RhKF$_{6}$ (space group R-3, No. 148); HSE06; net spin moment: 0.25 Bohr magnetons per atom
MnFe8Ni3 (space group Pmmm), at 2.5 GPa; HSE06; net spin moment: 2.54 Bohr magnetons per atom
V$_{3}$TeSe$_{5}$ (space group Cm, No. 8), constrained to the Ta$_{3}$TeSe$_{5}$ lattice; r2SCAN+D3(BJ); net spin moment: 0.37 Bohr magnetons per atom
uranium nitride chloride (space group P4/nmm, No. 129), +2% [001] uniaxial strain; PBEsol; net spin moment: 0.67 Bohr magnetons per atom